crystal & space group & system & theory & remark & result \\
\hline
amorphous In-Ga-Zn oxide (In:Ga:Zn = 2:1:1) & - & O atom (bonded to 2 In and 1 Zn; 3.76 Å from the defect) at an O vacancy holding one H (charge -1; as H on metal; the missing O was bonded to 2 In and 2 Zn; nearest metals Zn at 1.5 Å, Zn at 2.1 Å, In at 2.5 Å, In at 2.5 Å and In at 2.9 Å) & HSE06 on r²SCAN geometries & such values missed their lab check; a learned potential made the glass; it may ionize in a larger cell; metals trap two of the electrons, and in HSE06 such forms are almost never as stable as charge +1; includes a lasting rearrangement of the glass & ¹⁷O C_Q 2.98 MHz \\
aluminium antimonide & F$\bar{4}$3m & Sb vacancy at the (111) intrinsic stacking fault, q = +1, with respect to the same defect in the bulk on the polar fault's low-energy side & r²SCAN (VASP) & not checked against measurements; the reference site may not be converged; a lower structure may be missing; uncertain by about 0.005 eV from the potential step across the fault & site energy at 0.5 Å from the fault center toward the anion face (hexagonal stacking) -0.068 eV; site energy at 3.1 Å from the fault center toward the cation face (hexagonal stacking) -0.092 eV; E$_{site}$ (cubic stacking, 4.0 Å from the fault midplane toward the anion face) -0.039 eV; E$_{site}$ (cubic stacking, 11.2 Å from the fault midplane toward the anion face) -0.066 eV \\
transition state of the gas-phase oxidative addition CoCp(CO) + CH4 → CoH(CH3)Cp(CO) & - & singlet reaction channel & ωB97X-D3(BJ) & - & length of the C-H bond being cleaved 1.56 Å; bond order (Mayer) of the C–H bond undergoing cleavage 0.28; Co-C distance (forming bond) 2.01 Å; Mayer bond order (MBO) of the Co–C bond being formed 0.74; Co-H distance (forming bond) 1.44 Å; Mayer bond order (MBO) of the Co–H bond being formed 0.65 \\
amorphous In-Ga-Zn-O (In:Ga:Zn = 10:1:1) & - & In atom (neighbours O at 2.11, 2.12, 2.22, 2.35 and 2.37 Å; H at 1.94 Å; nearest metal In at 3.29 Å; 1.94 Å from the defect) at an O vacancy holding one H (charge +1; as H on metal; the missing O was bonded to 3 In; nearest metals In at 1.9 Å, In at 2.2 Å, In at 2.8 Å, In at 3.3 Å and In at 3.6 Å) & r²SCAN ΔSCF & not checked against measurements; a learned potential made the glass; without the cell's charged background, about 0.2 eV higher per unit of positive charge & In 3d BE shift vs. mean In BE of the defect-free film 0.24 eV \\
SiH$_3$CH$_3$ on the Ni/Si-terminated NiSi(010) surface (b < a < c setting) & - & - & optB88-vdW//rev-vdW-DF2 & the same calculation in rev-vdW-DF2 missed its lab check on binding energies & Gibbs adsorption energy within the harmonic approximation at 200 °C and 10 Pa 0.42 eV; Gibbs adsorption energy within the harmonic approximation at 300 °C and 10 Pa 0.67 eV; Gibbs adsorption energy within the harmonic approximation at 400 °C and 10 Pa 0.91 eV \\
HfO$_2$ on SiO$_2$/Si(110) & - & Hf atom (bonded to 5 O at 1.91 to 2.16 Å; 1.8 Å into the amorphous HfO2 from the SiO2/HfO2 interface nearest the channel's lower face) in a stack & PBEsol ΔSCF on HSE06 geometries & atoms' shifts narrowly missed their lab check; one small model of the interface; a final state kept from drawing electrons into an empty level; the frozen core made Hf's shifts 21% too large in test molecules & Hf 4f core-electron binding energy shift (ΔCEBE), with the a-HfO$_2$ interior average set to zero 0.76 eV; initial-state Hf 4f CLS (vs. a-HfO$_2$ interior average) 0.62 eV; Hf 4f final-state shift vs. the mean BE inside the a-HfO$_2$ layer 0.14 eV \\
the gas-phase reaction TaMe → Ta + Me & - & - & PBE0-D3(BJ) & - & Ta-C bond length to the leaving ligand in the reactant 2.063 Å; summed Wiberg-Mayer bond order to the departing ligand 1.08; relaxed force constant of the bond that breaks 252 N/m; Bader fragment charge of the leaving ligand before dissociation -0.45 e; vertical electronic dissociation energy (unrelaxed fragments) 293 kJ mol⁻¹ \\
cation-codoped polar orthorhombic ZrO$_2$ containing Gd (12.5% of cation sites) and Ta (12.5% of cation sites) & - & stress-free boundary conditions, one quasirandom Zr$_{24}$Gd$_4$Ta$_4$O$_{64}$ simulation cell, whole-cell polarization switching that swaps polar and spacer layers & GGA-PBEsol & not checked against measurements & transition-state energy for polarization switching, relative to the initial polar state 26.8 meV per formula unit; total energy change on polarization reversal with the dopant configuration frozen -8.0 meV per formula unit; P$_s$ = ΔP/2 along the c axis 52.7 μC cm⁻² \\